## gaseous Sc(SH), name: (sulfanyl)scandium
r2SCAN-D4//ωB97X-D3(BJ) results
remark: not checked against measurements
anion vertical detachment energy: 0.99 eV

## gaseous TaCl, name: tantalum monochloride
B2GP-PLYP-D3(BJ)//ωB97X-D3(BJ) results
remark: not checked against measurements; spin-contaminated; not a one-electron transition, so may not be a spectrum's first strong band
anion vertical detachment energy: 1.38 eV

## gaseous As(NMe2), name: (dimethylamido)arsenic
PBE0-D3(BJ)//ωB97X-D3(BJ) results
remark: not checked against measurements
anion vertical detachment energy: 0.81 eV

## gaseous OEt, name: ethoxyl radical
r2SCAN-D4//ωB97X-D3(BJ) results
remark: not checked against measurements
anion vertical detachment energy: 1.65 eV

## gaseous ReCl, name: rhenium monochloride
CCSD(T)//ωB97X-D3(BJ) results
remark: not checked against measurements
anion vertical detachment energy: 1.90 eV

## gaseous SiH3Cl, name: chlorosilane
CCSD(T)//ωB97X-D3(BJ) results
remark: not checked against measurements; the ion is at best metastable
anion vertical detachment energy: 1.76 eV

## gaseous ZnMe2(SMe2), name: (dimethyl sulfide)dimethylzinc
PBE0-D3(BJ)//ωB97X-D3(BJ) results
remark: not checked against measurements; the ion is at best metastable
anion vertical detachment energy (the anion is in loosely held pieces): 3.30 eV

## gaseous CoCl2(OH), name: dichloro(hydroxo)cobalt
ωB97M-V//ωB97X-D3(BJ) results
remark: not checked against measurements; not a one-electron transition, so may not be a spectrum's first strong band
anion vertical detachment energy: 4.47 eV

## gaseous MoO2Cl, name: chlorodioxomolybdenum
B2GP-PLYP-D3(BJ)//ωB97X-D3(BJ) results
remark: not checked against measurements; a ground state's spin is unsure; spin-contaminated
anion vertical detachment energy: 2.77 eV

## gaseous C2H3Cl, name: chloroethylene
B2GP-PLYP-D3(BJ)//ωB97X-D3(BJ) results
remark: not checked against measurements; not a one-electron transition, so may not be a spectrum's first strong band; the ion is at best metastable
anion vertical detachment energy (the anion is in loosely held pieces): 3.83 eV

## gaseous TaI3, name: tantalum triiodide
CCSD(T)//ωB97X-D3(BJ) results
remark: not checked against measurements; probably a little low, as the bonds to iodine come out too short
anion vertical detachment energy: 1.98 eV

## gaseous Rh(MeCp)(CO), name: carbonyl(methylcyclopentadienyl)rhodium
ωB97M-V//ωB97X-D3(BJ) results
remark: not checked against measurements; spin-contaminated; lacks the spin-orbit correction
anion vertical detachment energy: 1.75 eV

## gaseous Ta(OH)2, name: dihydroxotantalum
r2SCAN-D4//ωB97X-D3(BJ) results
remark: not checked against measurements
anion vertical detachment energy: 0.40 eV

## gaseous MnO3Cl, name: chlorotrioxomanganese
CCSD(T)//ωB97X-D3(BJ) results
remark: not checked against measurements; spin-contaminated
anion vertical detachment energy: 4.13 eV

## gaseous SiH3(Me-amd), name: (N,N'-dimethylacetamidinato)silane
ωB97M-V//ωB97X-D3(BJ) results
remark: not checked against measurements; the ion is at best metastable
anion vertical detachment energy: 0.72 eV

## gaseous Pd(O2CH)2, name: bis(formato)palladium
ωB97M-V//ωB97X-D3(BJ) results
remark: not checked against measurements; spin-contaminated
anion vertical detachment energy: 3.77 eV